Calculated properties

* PdPtZn3 (space group Cmcm): r2SCAN volume-specific absorption cross-section σ_abs/V of a small sphere in H₂O (400–700 nm) 26 μm²/μm³, volume-specific absorption cross-section σ_abs/V of a small sphere in H₂O (700–1350 nm) 3.5 μm²/μm³
* LaAg₄Zn₂ (space group I4/mmm): r2SCAN real dielectric function ε1(633 nm) -9.2, imaginary part of the relative permittivity at 633 nm 23
* Ca₂Pd₄AlSn₃ (space group P4̄m2): r2SCAN Sn 5p PDOS per atom integrated over occupied states 3.0, EF-referenced center of mass of the occupied Sn 5p partial DOS -2.89 eV
* NiSc₂SnO₆ (space group R3): r2SCAN+U electron effective mass m* 0.55 m₀